[r2SCAN+rVV10 with HSE06 band edges] Pnma Ni2Si(001) on Pmc21 ScAlN2(100) [wurtzite (11-20)] (remark: this method failed a lab check: a barrier's change between two metals on one substrate): Schottky barrier to the conduction band = 2.51 eV, Schottky barrier to the valence band = 1.70 eV
[r2SCAN with HSE06 band edges] Si(100) with a Nb₅Si₃ overlayer, with Ge segregated at the interface (remark: this method failed its lab check): Schottky barrier to the conduction band = 0.40 eV, Schottky barrier to the valence band = 0.72 eV
[r2SCAN+rVV10 with HSE06 band edges] RuAl(110) bonded to SrHfO₃(001) (orthorhombic perovskite type): Schottky barrier to the conduction band = 2.31 eV
[r2SCAN with HSE06 band edges] diamond(110) with a Nb₃Au₂ overlayer (remark: this method failed its lab check): Schottky barrier to the conduction band = 4.36 eV, Schottky barrier to the valence band = 0.94 eV
[r2SCAN+rVV10 with HSE06 band edges] Ta₂Ni(101) [I4/mcm]/Mg₃Nb₆O₁₁(10-10) [P-3m1] (remark: this method failed a lab check: a barrier's change between two metals on one substrate): Schottky barrier to the conduction band = 0.57 eV, Schottky barrier to the valence band = 0.61 eV
[r2SCAN with HSE06 band edges] AlN(0001) with a GdSi₂ overlayer (remark: this method failed its lab check; 4f levels left out): Schottky barrier to the conduction band = 2.12 eV, Schottky barrier to the valence band = 3.49 eV
[r2SCAN+rVV10 with HSE06 band edges] Hf₅Te₄(100) [I4/m]/HfSe₃(001) [P2₁/m] (remark: this method failed a lab check: a barrier's change between two metals on one substrate): Schottky barrier to the conduction band = 0.26 eV, Schottky barrier to the valence band = 0.57 eV
[r2SCAN with HSE06 band edges] GaAs(100) with an Y₃Ge₅ overlayer (remark: this method failed a lab check: a barrier's change between two contacts on one III–V crystal; this method failed a lab check: a barrier's change between two nitrides or other such compounds on Si or Ge): Schottky barrier to the conduction band = 0.28 eV, Schottky barrier to the valence band = 0.94 eV
[r2SCAN with HSE06 band edges] ZnS(110) with an Ir overlayer (remark: this method failed a lab check: a barrier's change between two contacts on one III–V crystal; this method failed a lab check: a barrier's change between two nitrides or other such compounds on Si or Ge): Schottky barrier to the conduction band = 1.29 eV, Schottky barrier to the valence band = 2.07 eV
[r2SCAN+rVV10 with HSE06 band edges] monolayer phosphorene on Mo(100) (remark: the sheet didn't stay whole; this method failed a lab check: a barrier's change between two contacts, against spectra): Schottky barrier to the conduction band = 0.836 eV, Schottky barrier to the valence band = 0.681 eV
[r2SCAN+rVV10 with HSE06 band edges] Ni₃Ge(110) [Pm-3m]/ScPdSb(110) [F-43m] (remark: this method failed a lab check: a barrier's change between two metals on one substrate): Schottky barrier to the conduction band = 0.48 eV, Schottky barrier to the valence band = -0.08 eV
[r2SCAN+rVV10 with HSE06 band edges] I41/amd Sn(101) on Ia-3 Dy2O3(110) (remark: this method failed a lab check: a barrier's change between two metals on one substrate; 4f levels left out): Schottky barrier to the conduction band = 1.68 eV, Schottky barrier to the valence band = 3.81 eV
[r2SCAN with HSE06 band edges] Ta on GaP(110) (remark: this method failed a lab check: a barrier's change between two contacts on one III–V crystal; this method failed a lab check: a barrier's change between two nitrides or other such compounds on Si or Ge): Schottky barrier to the conduction band = 1.45 eV, Schottky barrier to the valence band = 0.78 eV
[r2SCAN+rVV10 with HSE06 band edges] monolayer WSe₂ on a Ni(100) electrode (remark: this method failed a lab check: a barrier's change between two contacts, against spectra): Schottky barrier to the conduction band = 0.846 eV, Schottky barrier to the valence band = 0.903 eV
[r2SCAN with HSE06 band edges] 3C-SiC(110) with a Mo₂N overlayer (remark: this method failed its lab check): Schottky barrier to the conduction band = 0.50 eV, Schottky barrier to the valence band = 1.72 eV
[r2SCAN+rVV10 with HSE06 band edges] Pnma Ru2Si(100) on R-3c Al2O3(0001) (remark: this method failed a lab check: a barrier's change between two metals on one substrate): Schottky barrier to the conduction band = 4.39 eV, Schottky barrier to the valence band = 3.80 eV
[r2SCAN+rVV10 with HSE06 band edges] Fm-3m LaSb(100) on C2/c YNbO4(010) (remark: this method failed a lab check: a barrier's change between two metals on one substrate): Schottky barrier to the conduction band = 0.53 eV, Schottky barrier to the valence band = 4.66 eV
[r2SCAN with HSE06 band edges] Ge(111) with a LaZn₅ overlayer (remark: this method failed its lab check): Schottky barrier to the conduction band = 0.43 eV, Schottky barrier to the valence band = 0.22 eV
[r2SCAN+rVV10 with HSE06 band edges] NbRu(101) [P4/mmm]/AgInTe₂(110) [I-42d] (remark: this method failed a lab check: a barrier's change between two metals on one substrate): Schottky barrier to the conduction band = -0.03 eV, Schottky barrier to the valence band = 0.82 eV
[r2SCAN with hybrid band edges] amorphous P2Zn2O7 on 4H-SiC (remark: a learned potential made the glass; this method failed a lab check: barrier for electrons): conduction band discontinuity (insulator relative to the semiconductor) = 1.864 eV
[r2SCAN+rVV10 with HSE06 band edges] PdSb₂(100) [Pa-3]/La₂O₃(0001) [P-3m1] (remark: this method failed a lab check: a barrier's change between two metals on one substrate): Schottky barrier to the conduction band = 2.63 eV, Schottky barrier to the valence band = 2.65 eV
[r2SCAN with HSE06 band edges] Pt2Te3 on O-terminated diamond(110) (remark: this method failed its lab check): Schottky barrier to the conduction band = 3.04 eV, Schottky barrier to the valence band = 2.26 eV
[r2SCAN with HSE06 band edges] 3C-SiC(100) with a Re overlayer (remark: this method failed its lab check): Schottky barrier to the conduction band = 0.65 eV, Schottky barrier to the valence band = 1.57 eV [measured: Re on SiC (6H): Schottky barrier for electrons = 0.8 eV (single crystal, (0001) face, 298 K, n-type, Si-face, XPS)]
[r2SCAN+rVV10 with HSE06 band edges] Sb(0001) bonded to SrMoO₄(001) (scheelite type): Schottky barrier to the conduction band = 1.36 eV
[DFT-HSE06] TiGe₂(010)/Ge(001) interface (remark: an idealized interface; the same calculation in r2SCAN failed its lab check): n-type SBH = 0.59 eV, hole Schottky barrier height = 0.16 eV
[r2SCAN with HSE06 band edges] Tb on CdSe(10-10) (remark: this method failed a lab check: a barrier's change between two contacts on one III–V crystal; this method failed a lab check: a barrier's change between two nitrides or other such compounds on Si or Ge; 4f levels left out): Schottky barrier to the conduction band = -0.32 eV, Schottky barrier to the valence band = 1.73 eV
[r2SCAN+rVV10 with HSE06 band edges] Ni₃C(01-12) [R-3c]/GeSe(100) [Pnma] (remark: this method failed a lab check: a barrier's change between two metals on one substrate): Schottky barrier to the conduction band = 0.61 eV, Schottky barrier to the valence band = 0.72 eV
[r2SCAN+rVV10 with HSE06 band edges] NbO(100) [Pm-3m]/SiC(110) [F-43m] (remark: this method failed a lab check: a barrier's change between two metals on one substrate): Schottky barrier to the conduction band = 0.31 eV, Schottky barrier to the valence band = 1.91 eV
[r2SCAN with HSE06 band edges] ZnO(0001) with a NbN overlayer (remark: this method failed its lab check): Schottky barrier to the conduction band = 0.03 eV, Schottky barrier to the valence band = 2.47 eV
[r2SCAN with HSE06 band edges] SiGe(100) with a ZrSi overlayer: Schottky barrier to the conduction band = 0.50 eV, Schottky barrier to the valence band = 0.54 eV
[r2SCAN+rVV10 with HSE06 band edges] Cu(111) on BN(0001) (layered boron nitride structure): Schottky barrier to the conduction band = 3.44 eV
[r2SCAN+rVV10 with HSE06 band edges] Au(111) bonded to Y₂Si₂O₇(110) (thortveitite type): Schottky barrier to the conduction band = 3.51 eV